DFT results

barium bismuth scandium oxide Ba2BiScO5 in Cmc21
functional: DFT (r2SCAN)
refractive index n_a (E ∥ a): 2.263
index of refraction for b-polarized light: 2.150
refractive index n_c (E ∥ c): 2.071

HoBi2O4Cl in P4/mmm, at 600 K
functional: DFT (r2SCAN)
lattice thermal conductivity (k_L): 3.2 W m-1 K-1
isotopically pure lattice thermal conductivity: 3.2 W m-1 K-1
κ_lat (grain size 100 nm): 2.8 W m-1 K-1
lattice thermal diffusivity (D_lat): 1.4 mm²/s
volumetric specific heat at constant volume: 2.39 MJ/(m³ K)
C_v-weighted anharmonic phonon linewidth as % of frequency: 6.4

hexagonal diamond Si in P63/mmc, positive charge carriers (holes)
functional: HSE06+SOC
thermopower at 900 K for a doping level of 1e+18 cm⁻³: 494 μV K⁻¹
thermopower at 900 K for a doping level of 1e+19 cm⁻³: 386 μV K⁻¹
thermopower at 900 K for a doping level of 1e+20 cm⁻³: 199 μV K⁻¹
thermopower at 900 K for a doping level of 1e+21 cm⁻³: 74 μV K⁻¹

B-Nb2O5 in C2/c
functional: DFT (r2SCAN)
Nb RMS displacement per axis at 0 K: 0.033 Å
O RMS displacement per axis at 0 K: 0.056 Å